Simulation summary

compound & space group & system & theory & remark & result \\
\hline
InGaNAs & R3m, #160 & carbon-on-nitrogen substitution, doped with 25% carbon & DFT (PBE) & - & cell parameter a 3.648 Å; c 20.24 Å; mean dopant–neighbour distance over the 4 closest atoms 2.138 Å; ΔV$_{atom}$/V$_{atom}$ -1.732 % \\
zirconium mononitride (ZrN) & I4/mmm, #139 & neutral nitrogen monovacancy, biaxially strained by -0.75% in the (001) plane, cell of 32 atoms & DFT (PBE) & - & mean outward displacement of first-shell atoms from the defect site 0.040 Å; displacement d$_{max}$ of the most displaced host atom 0.053 Å \\
ZrTiSi2 & Pmn21 & - & PET-MAD-S 1.6 (machine-learned potential) & without LO-TO splitting & top zone-centre optical mode 418 1/cm \\
ordered Sn$_{0.25}$Ge$_{0.75}$ & Cm, #8 & - & DFT (PBEsol) & - & cell parameter a 21.66 Å; b-axis length 4.153 Å; c 6.844 Å \\
TiGeSi(110) slab & F222, #22 & thickness t = 8.4 Å & rSCAN & doubtful: it includes the strain energy of another functional's geometry & surface energy per unit area 1.96 J m⁻² \\
ordered AlP$_{0.25}$As$_{0.75}$(010) slab & Cm, #8 & thickness t = 6.0 Å & DFT (PBE) & - & electron affinity (EA) 5.05 eV \\
Sc$_{3}$In$_{2}$GaN$_{6}$ & P3m1, #156 & germanium-on-indium substitution (site 1 of 2), 1 in every 6 substituted & DFT (PBEsol) & - & cell parameter a 3.171 Å; c 15.42 Å; mean dopant–neighbour distance over the 6 closest atoms 2.083 Å; ΔV$_{atom}$/V$_{atom}$ -1.418 % \\
Ga3P2As & Imm2 & neutral Ga vacancy (next to 1 As and 3 P), 30-atom cell, from the pure elements & DFT (PBE) & doubtful: it includes the strain energy of another functional's geometry & formation enthalpy 3.52 eV \\
ordered Ta$_{0.75}$Nb$_{0.25}$ & Fm-3m, #225 & neutral tantalum monovacancy (next to 4 Nb and 4 Ta), 32-atom simulation cell & DFT (PBEsol) & - & average DOS within approximately ±0.4 eV of the Fermi level 1.181 states/eV per atom \\
Si$_{4}$CGe$_{3}$ & Amm2, #38 & neutral silicon monovacancy (next to 2 C), 32-atom simulation cell & GFN1-xTB (tight binding) & - & average DOS within approximately ±0.4 eV of the Fermi level 0.383 states/eV per atom \\
PtNiGeSi & Pmn21 & - & PET-OMat-S (machine-learned potential) & - & mean atomic volume 14.6 A^3/atom \\
NbWS4 & R3m & neutral S vacancy (site 1 of 4), 24-atom cell, from the pure elements & PBE+D3(BJ) & - & formation enthalpy 3.78 eV \\
scandium tantalate (ScTaO$_{4}$) & Cmc2$_{1}$, #36 & - & r2SCAN meta-GGA & - & calculated band gap E$_{g}$ 4.09 eV \\
Zr$_{2}$Ag(001) slab & I4/mmm, #139 & thickness t = 17.9 Å & PW91 & - & work function Φ 3.88 eV \\
HfNb$_{2}$CN$_{2}$ & P-3m1, #164 & - & MACE-MPA-0 (machine-learned potential) & - & E$_{f}$ -1.14 eV atom⁻¹ \\
Pt$_{3}$Au(001) slab & C2/c, #15 & thickness t = 9.1 Å & PW91 & - & average DOS within approximately ±0.2 eV of the Fermi level 1.270 states/eV per atom \\